Compound & Symmetry & Functional & Density of states at the Fermi energy [states/eV per atom] & Average v$_{F}$ [10⁵ m/s] \\
\hline
Ge$_{2}$Ti & Immm & RPBE & 0.614 & 5.493 \\